hybrid DFT (HSE06) gives ordered Hg0.2Cd0.8S in R3m, no. 160 a calculated least direct gap of 1.50 eV, a density of 5.26 g/cm³ and an energy above competing phases of 3 meV/atom. When Hg0.2Cd0.8S (phase not stated) is measured, the density is 5.492 g/cm³ (orthorhombic, calculated from X-ray cell).
hybrid DFT (HSE06) predicts that Pt2TlS3 in P-3m1, no. 164 has a calculated least direct gap of 1.59 eV.
r2SCANh predicts that α-quartz-type GaAsO4 in P3121 has a calculated least direct gap of 5.27 eV, a calculated band gap with spin-orbit coupling of 5.19 eV, a density of 4.21 g/cm³ and an energy above competing phases of -63 meV/atom. As measured, GaAsO4 (P3121) has a density of 4.2 g/cm³ (hexagonal).
hybrid DFT (HSE06) predicts that zircon-type scandium arsenate has a calculated least direct gap of 6.00 eV.
hybrid DFT (HSE06) gives Zr3O3N2 in Cmcm, no. 63 a calculated least direct gap of 4.22 eV and a calculated band gap with spin-orbit coupling of 4.09 eV.
r2SCAN+rVV10 predicts that CaZnSn2As4 in I-4 has a calculated least direct gap of 0.53 eV.
hybrid DFT (HSE06) gives Mn3Fe3P4O16 in P2_1, no. 4 a calculated least direct gap of 3.95 eV.
hybrid DFT (HSE06) gives SrCa2Y6O12 in P-6 a calculated least direct gap of 4.93 eV.